| compound | space group | case | method | remark | result |
|---|---|---|---|---|---|
| 4H-carborundum | P63mc | complex formed by antisite Si on the C sublattice and F in an interstitial position (Si_C–F_i), in its lowest form at each charge | HSE06 | not checked against measurements | relaxation volume in charge state +3 with the Fermi level at the valence band maximum 17.2 Å^3; relaxation volume ΔV_rel of the +3 charge state, Fermi energy at the conduction band edge 18.3 Å^3; formation energy shift per percent of tensile biaxial (001) strain, q = +3, at EF = EV -747 meV/%; strain derivative of the defect formation energy for uniaxial stress along [100] (tensile strain positive), charge state +3, EF at the VBM, minimum over defect orientations -312 meV/%; max. dE_f/dε over orientations (uniaxial stress ∥ [100], tensile ε > 0, q = +3, EF = E_VBM) -263 meV/% |
| alpha-aluminum(III) oxide | - | complex formed by C at the O position and La at the Al position (C_O–La_Al), in its lowest form at each charge | HSE06 | not checked against measurements | relaxation volume in charge state -1 with the Fermi level at the valence band maximum 24.7 Å^3; relaxation volume ΔV_rel of the -1 charge state, Fermi energy at the conduction band edge 16.5 Å^3 |
| monoclinic hafnium(IV) oxide | - | complex formed by Ta at the Hf position and N in an interstitial position (Ta_Hf–N_i), in its lowest form at each charge | r2SCAN | the pair may not be bound; not checked against measurements | relaxation volume in charge state +2 with the Fermi level at the valence band maximum -1.8 Å^3; relaxation volume ΔV_rel of the +2 charge state, Fermi energy at the conduction band edge 0.0 Å^3; formation energy shift per percent of tensile biaxial (001) strain, q = +2, at EF = EV -6 meV/%; ∂E_form/∂ε for [100] uniaxial loading with free lateral relaxation, tensile strain positive, charge +2, Fermi energy at the VBM 66 meV/% |
| gallium monoarsenide | - | complex formed by O at the As position and Si at the Ga position (O_As–Si_Ga), in its lowest form at each charge | r2SCAN | - | relaxation volume in charge state +2 with the Fermi level at the valence band maximum -1.7 Å^3; relaxation volume ΔV_rel of the +2 charge state, Fermi energy at the conduction band edge 33.8 Å^3; biaxial strain coefficient of the defect formation energy ((001) plane, tensile positive), lowest value over all orientations, charge state +2, Fermi energy at the valence-band edge -23 meV/%; max. slope of formation energy vs. (001) biaxial tensile strain across orientational variants of the defect, q = +2, EF = VBM 73 meV/%; strain derivative of the defect formation energy for uniaxial stress along [110] (tensile strain positive), charge state +2, EF at the VBM, minimum over defect orientations -23 meV/%; max. dE_f/dε over orientations (uniaxial stress ∥ [110], tensile ε > 0, q = +2, EF = E_VBM) 84 meV/% |